r2SCAN + T-matrix and Boltzmann transport run on 3C-SiC (F-43m), Mo on Si's site, neutral, 2 unpaired electrons (remark: this method missed its lab check; leaves out scattering by the defect's spin or reorientation; may not be converged in the phonon mesh) finished: threshold defect concentration (lowering the lattice thermal conductivity at 300 K by 10%) = 2.1e+18 cm⁻³, threshold defect concentration (lowering the lattice thermal conductivity at 300 K by 50%) = 6.6e+19 cm⁻³